{"formula": "unpassivated Si(111) surface in the 2×2 adatom–rest-atom structure", "case": "surface Si atom (bonded to 2 Si, and to O of the adsorbate; 0.3 Å above the adsorbate-free surface's top heavy atom) beside reacted MoO2Cl2 (split into ClMoO2 (on Si) and Cl (on Si)), coverage 0.65 per nm²", "xc": "r²SCAN on r²SCAN+rVV10 geometries", "remark": "the real surface's full reconstruction is left out; other products may be lower; less sure, as electrons probably drifted into a level that the hole pulls down", "Bader charge of Si with the core hole (hole charge included) [e]": 0.21}